Calculated properties

| Formula | Symmetry | Theory | Remark | Result |
|---|---|---|---|---|
| InAl2AsSb2 | P3m1 | PET-MAD-S 1.6 (machine-learned potential) | without LO-TO splitting | top zone-centre optical mode 330 cm-1 |
| SrCa3S4 | P4/mmm | r2SCAN+D3(BJ) | - | formation enthalpy -2.6 eV atom⁻¹ |